Computed values

transition-state theory on HSE06-D3(BJ)//r²SCAN+rVV10 run on a-SiO2 slab with 4.1 surface OH per nm², reaction [C6H4N3]* + MoCl5 → Cl* + [C6H4N3]MoCl4 at a full inhibitor layer of benzotriazole (bound by benzotriazole + OH* → C6H4N3* + H2O; 2.1 per nm²), supercell area 1.45 nm², p_gas = 10 Pa (remark: not checked against measurements; from a constrained structure, not a true saddle; one patch of a glass that a learned potential made; the slab has a lower form; with estimated vibrations) finished: log10[k(400 °C)/s⁻¹] for the adsorbed precursor state reacting = -3.3